First-principles data

| Crystal | Symmetry | Case | Theory | Remark | Result |
|---|---|---|---|---|---|
| RbFeF6 | R-3m | on the lattice of RbRuF6 | r²SCAN | doubtful: two programs disagree under PBEsol | Hill-averaged Poisson ratio 0.287; polycrystalline P-wave velocity 2.514 km s⁻¹; transverse sound velocity vt of the polycrystalline aggregate 1.374 km s⁻¹; Debye temperature from elastic wave velocities 181.0 K |
| Hf3Fe4Sn | R-3m | - | vdW-DF2 | - | formation energy per atom -0.3 eV/atom |
| LiTlO | P63mc | - | rVV10 | - | electron effective mass m* 0.30 m_e |
| SnAsS₃ | C2/m | - | GW (G₀W₀@PBE) | doubtful | extinction coefficient at 589 nm 0.006; refractive index at a wavelength of 193 nm 1.664 |